hydroxylated alpha-phase Al2O3 (0001) with 15.3 × 10¹⁴ bridging OH groups per cm², surface O atom (bonded to 2 Al, and to Zn of the adsorbate; accepting an H bond from O; 0.1 Å below the adsorbate-free surface's top heavy atom) beside the adsorbed product of the step O-H* + ZnEt2 → O-ZnEt* + C2H6, at a coverage of 0.73/nm²
functional: HSE06 ΔSCF on r2SCAN+rVV10 geometries
remark: its lab check passed, but had no case like this; the product may have lower forms
O 1s BE (vs. E_vac of the adsorbate-free surface, one-point calibration to experiment): 533.37 eV
oxygen 1s core-electron binding energy shift (ΔCEBE) from the same level in the substrate: -0.78 eV

HfO2(-111) (monoclinic, hydroxylated, 2.3 terminal OH nm⁻² + 2.3 bridging OH nm⁻²), surface O atom (bonded to H and Hf, and to Si of the adsorbate; 0.1 Å above the adsorbate-free surface's top heavy atom) beside intact adsorbed Si(OEt)4, at a coverage of 0.76/nm²
functional: r2SCAN ΔSCF on r2SCAN+rVV10 geometries
remark: its lab check passed, but had no case like this
O 1s BE (vs. E_vac of the adsorbate-free surface, one-point calibration to experiment): 537.20 eV
oxygen 1s core-electron binding energy shift (ΔCEBE) from the same level in the substrate: 2.00 eV
initial-state part of BE(O 1s) − BE(substrate O 1s): 0.73 eV
screening component of the substrate-referenced oxygen 1s binding-energy shift: 1.27 eV

amorphous InGaZnO4 surface with OH at an areal density of 6.9 nm⁻², surface O atom (bonded to Ga, and to Si of the adsorbate; 0.4 Å below the adsorbate-free surface's top heavy atom; one of 2 alike) beside the adsorbed product of the step O-H* + O-Si(SiCl3)Cl2* → (O)2Si(SiCl3)Cl* + HCl (earlier: Si2Cl6 binds at O-H and loses Cl as HCl; SiCl3 = trichlorosilyl), at a coverage of 0.86/nm²
functional: PBEsol ΔSCF on r2SCAN+rVV10 geometries
remark: its lab check passed, but had no case like this; one small patch, and a learned potential made the glass; the surface is metastable, as it has a lower form; the product may have lower forms
O 1s BE (vs. E_vac of the adsorbate-free surface, one-point calibration to experiment): 535.96 eV
oxygen 1s core-electron binding energy shift (ΔCEBE) from the same level in the substrate: 1.32 eV

hydroxylated α-cristobalite SiO2(101) (single silanols, 4.9 OH/nm²), O atom (in Cl3H2Hf2O3; bonded to 2 Hf) of the adsorbed product of the step Hf-O-H* + HfCl4 → Hf-O-HfCl3* + HCl (earlier: HfCl4 binds at O-H and loses Cl as HCl, then H2O replaces the grafted group's Cl with OH, releasing HCl (three times)), at a coverage of 0.61/nm²
functional: r2SCAN ΔSCF on r2SCAN+rVV10 geometries
remark: its lab check passed, but had no case like this; the product may have lower forms
O 1s BE (vs. E_vac of the adsorbate-free surface, one-point calibration to experiment): 536.41 eV
oxygen 1s core-electron binding energy shift (ΔCEBE) from the same level in the substrate: -1.56 eV
initial-state part of BE(O 1s) − BE(substrate O 1s): -0.45 eV
screening component of the substrate-referenced oxygen 1s binding-energy shift: -1.11 eV